Ti5Ge4 (0 3 1) [Pnma] by PBEsol => WF 4.20 eV
Ta2C [P63/mmc], (10-10) surface by r²SCAN => WF 4.82 eV
Ho3Cu3AlSi2 [P-62m], (30-31) surface by r²SCAN => WF 3.73 eV
CaLa2Ga (2 2 1) [P4/mmm] by r²SCAN => WF 2.65 eV
PdSn2 (1 1 1) [Fm-3m] by r²SCAN => WF 4.25 eV
Nb6O (0 1 3) [Fddd] by PBEsol => WF 4.20 eV
CoB (1 1 1) [Cmcm] by r²SCAN => WF 5.26 eV
Ti6Ta3Au4C6 (0001) [R-3m] by r²SCAN => WF 3.85 eV
Zr2Be2C3 (01-15) [R-3m] by r²SCAN => WF 3.83 eV
MnCoAs2 (10-10) [P-3m1] by r²SCAN => WF 5.01 eV
Ta6CN2 [P-31m], (0001) surface by PBEsol => WF 4.81 eV
ThCr2Si2-type BaPd2As2 (1 0 3) [I4/mmm] by r²SCAN => WF 3.43 eV
Ti6Ru6OsAl (02-21) [R-3] by r²SCAN => WF 3.98 eV
Fe2MnSi [Fm-3m], (331) surface by r²SCAN => WF 4.23 eV
CsCl-type MgRh [Pm-3m], (310) surface by r²SCAN => WF 3.83 eV
PrNiGe2 (1 1 1) [Cmcm], NM calculation by r²SCAN => WF 3.98 eV